1. amorphous Ga-Zn oxide (Ga:Zn = 1:1), O atom (bonded to 1 Ga and 3 Zn; 3.27 Å from the defect) at an O vacancy (charge +2; the missing O was bonded to 2 Ga and 1 Zn; nearest metals Zn at 2.0 Å, Ga at 2.2 Å, Ga at 2.9 Å, Zn at 3.3 Å and Ga at 3.5 Å): r2SCAN (remark: not checked against measurements; a learned potential made the glass; without the cell's charged background, about 0.2 eV higher per unit of positive charge; with the core hole its sign may differ) ΔEB(O 1s, initial state) with respect to the pristine-film O average 0.54 eV, initial-state O 1s core-level binding energy shift relative to the same atom in the defect-free structure -0.18 eV
2. amorphous In-Ga oxide (In:Ga = 2:1), O atom (bonded to 2 In and 2 Ga; 2.51 Å from the defect) at an O vacancy holding two H (charge 0; as two H on metals; the missing O was bonded to 1 In and 2 Ga; nearest metals Ga at 1.9 Å, Ga at 2.0 Å, In at 2.5 Å, In at 3.1 Å and In at 3.3 Å): r2SCAN (remark: not checked against measurements; a learned potential made the glass; with the core hole its sign may differ) ΔEB(O 1s, initial state) with respect to the pristine-film O average 0.54 eV, initial-state O 1s core-level binding energy shift relative to the same atom in the defect-free structure 0.10 eV
3. amorphous In-Zn oxide (In:Zn = 2:1), O atom (bonded to 3 In and 1 Zn; 2.89 Å from the defect) at an O vacancy with one H 3.1 Å away (charge -1; as H on metal; the missing O was bonded to 3 In; the metals nearest to the vacant site are In at 1.5 Å, In at 2.1 Å, In at 2.4 Å, Zn at 2.4 Å and In at 3.6 Å): r2SCAN (remark: not checked against measurements; a learned potential made the glass; it may ionize in a larger cell; metals trap two of the electrons, and in HSE06 such forms are almost never as stable as charge +1; includes a lasting rearrangement of the glass; without the cell's charged background, about 0.2 eV higher per unit of positive charge; with the core hole its sign may differ) ΔEB(O 1s, initial state) with respect to the pristine-film O average 0.62 eV, initial-state O 1s core-level binding energy shift relative to the same atom in the defect-free structure 0.39 eV
4. amorphous In-Zn mixed oxide with a molar In-to-Zn ratio of 1:2, O atom (bonded to 2 In and 2 Zn; 2.85 Å from the defect) (the higher in shift of 2 such) at an O vacancy with two H 4.1 and 4.2 Å away (charge 0; as two H on metals; the missing O was bonded to 4 In; the metals nearest to the vacant site are In at 2.3 Å, In at 2.6 Å, In at 2.6 Å, In at 2.8 Å and Zn at 3.0 Å): r2SCAN (remark: not checked against measurements; a learned potential made the glass; with the core hole its sign may differ) ΔEB(O 1s, initial state) with respect to the pristine-film O average 0.28 eV, initial-state O 1s core-level binding energy shift relative to the same atom in the defect-free structure -0.08 eV